First-principles data

Compound	System	Method	Remark	top zone-centre optical mode [1/cm]
SnS$_2$	nanosheet	PET-OMat-S+D3(BJ) (machine-learned potential)	without LO-TO splitting	358